Ag₂Mg₂Ca in I4/mmm by PBEsol => bulk modulus K 48 GPa
In₂VF₄ in I4/mmm by PBEsol => lowest ω_opt(Γ) (< 0 if imaginary) -36.02 1/cm
Ti₃Se₂S₄ in C2/m, 2 GPa by rVV10 => computed E_g 0.00 eV
Sc₂GeTe in P6₃/mmc, under uniaxial strain of +3.6% in the [11-20] direction by PBEsol => volume per atom 22.8 A^3/atom